When the aqueous cleavage of the Si-N bond of SiH2(NH2)-NHSiH3 (a cluster model of hydrogen-rich nitride or polysilazane) by water (3 further explicit waters, in pure water, associative path) is calculated with LC-ωPBE-D3(BJ)/SMD//B3LYP-D4 (remark: this method missed its lab check), the Gibbs energy of the product complex relative to the separated reactants (25 °C) is -34.9 kJ/mol.